Calculated properties

At the r²SCAN+D3(BJ) level, a (11-20)-oriented La2RhPtP2 surface (space group P-6m2) (6.2 Å film) shows a surface energy of 1.64 J m-2.
According to WC, the (10-10) surface of Sr2Ni4GeSi (space group P-3m1) (3.5 Å film) (remark: doubtful: it includes the strain energy of another functional's geometry) has a surface energy of 1.82 J m-2.
At the PET-OMat-S (machine-learned potential) level, a (11-20)-oriented Ca3STe2 surface (space group P-3m1) (8.6 Å film) shows a surface energy of 0.58 J m-2.
According to DFT (PBEsol), a (10-10)-oriented WRh5 surface (space group P-62m) (8.1 Å film) has a surface energy of 3.05 J m-2.
According to HSE06 hybrid DFT, the (110) surface of Sc2IrAl (space group P4/mmm) (11.6 Å film) (remark: doubtful: it includes the strain energy of another functional's geometry) has a surface energy of 1.54 J m-2.
At the HSE06 hybrid DFT level, a (311)-oriented Ag surface (space group Fm-3m) (4.9 Å film) (remark: doubtful: it includes the strain energy of another functional's geometry) shows a surface energy of 0.90 J m-2. Measurements on Ag (Fm-3m) find a mean surface energy of 1.14 J/m².
At the HSE06 hybrid DFT level, a (100)-oriented TlNiO3 surface (space group Pnma) (10.6 Å film) (remark: doubtful: it includes the strain energy of another functional's geometry) shows a surface energy of 0.90 J m-2.
According to r2SCAN meta-GGA, a (100)-oriented Ta4AlSi surface (space group I422) (12.4 Å film) has a surface energy of 3.10 J m-2.